Calculated properties

At the TASK level, a regular Hf atom (as a self-trapping site) near the interface of amorphous HfO2 on amorphous In3GaZn2O8 (2.4 Å from interface 1 in a-HfO<sub>2</sub>, coordinated by 6 O) (remark: one site in one model; shallow levels aren't counted) shows a stable defect charge from VBM to CBM of amorphous In<sub>3</sub>GaZn<sub>2</sub>O<sub>8</sub> of 0.00 e.